{"compound": "delafossite YCuO2", "space_group": "R-3m", "method": "r2SCAN meta-GGA", "energy of formation [eV per atom]": -2.59}
{"compound": "RbI4", "space_group": "P2_1/c", "system": "nonmagnetic calculation", "method": "r²SCAN+rVV10", "energy of formation [eV per atom]": -0.66}
{"compound": "Li3BiHS4", "space_group": "P-6m2", "method": "r²SCAN+rVV10", "energy of formation [eV per atom]": -0.88}
{"compound": "α-zinc dichloride", "method": "rev-vdW-DF2", "energy of formation [eV per atom]": -1.28, "observed": "formation enthalpy -415.3 kJ/mol, or -1.435 eV/atom (α, 298 K)"}
{"compound": "NiAsP", "space_group": "P2_13", "method": "r2SCAN meta-GGA", "energy of formation [eV per atom]": -0.33}
{"compound": "Hf5Ge3Si", "space_group": "Pnma", "method": "r2SCAN meta-GGA", "energy of formation [eV per atom]": -0.79}
{"compound": "TcRhAlSi", "space_group": "Pmma", "method": "r2SCAN meta-GGA", "energy of formation [eV per atom]": -0.76}
{"compound": "SnSi4O(AsO4)6", "space_group": "R3", "method": "r2SCAN meta-GGA", "energy of formation [eV per atom]": -1.84}
{"compound": "La2Pt2InSnGe2", "space_group": "Immm", "method": "r2SCAN meta-GGA", "energy of formation [eV per atom]": -0.97}
{"compound": "α-LiSiON", "method": "r2SCAN meta-GGA", "energy of formation [eV per atom]": -2.04}
{"compound": "TmAgSe2", "space_group": "P2_12_12_1", "method": "r2SCAN meta-GGA", "energy of formation [eV per atom]": -1.41}
{"compound": "Ru2Ir4P3", "space_group": "I-4m2", "method": "r2SCAN meta-GGA", "energy of formation [eV per atom]": -0.45}